Simulation summary

formula & space group & system & lab value & method & bulk modulus [GPa] \\
\hline
BGaP$_{2}$ & P-4m2, #115 & -1% (001) biaxial strain & - & PBEsol & 124 \\
KLaS$_{2}$ & R-3m, #166 & - & - & PBEsol & 40 \\
InGaN2 & R-3m & -2% biaxial strain in the (0001) plane & - & PBEsol & 230 \\
NaInSe2 & R-3m & at 4 GPa & - & PBEsol & 60 \\
zinc-blende GaSb & F-43m & -3% uniaxial strain along [001] & unstrained GaSb (F-43m): bulk modulus 56.5 GPa & PBEsol & 54 \\
ordered Ga$_{0.5}$Al$_{0.5}$P$_{0.5}$Sb$_{0.5}$ & P3m1, #156 & - & - & PET-OMAD-S (machine-learned potential) & 63 \\
AgO$_{2}$Sc & P6$_{3}$/mmc, #194 & - & - & PET-OMAD-S (machine-learned potential) & 134 \\
O$_{4}$RuSi & I4$_{1}$md, #109 & - & - & PET-OMAD-S (machine-learned potential) & 275 \\
CsCl-type HfOs & - & - & - & PBEsol & 246 \\
rock-salt ClK & - & - & bulk modulus 17.4 GPa (rocksalt, 293 K) & PBEsol & 19 \\
AgAuS & Cmcm, #63 & - & - & PBEsol & 40 \\
HfSiC2 & P3m1 & - & - & PBE & 163 \\